First-principles data

r2SCAN+U predicts that Ag2CuNpO6 [C2/m] has a heat of formation of -1.42 eV atom⁻¹. r2SCAN+U+rVV10 gives NaTlMnCl5 [C2/c] a heat of formation of -1.35 eV atom⁻¹. DFT (r2SCAN) gives Co2Pt [C2/m] a heat of formation of -0.08 eV atom⁻¹. DFT (r2SCAN) predicts that TaNi14In [P4/mmm] has a heat of formation of -0.06 eV atom⁻¹.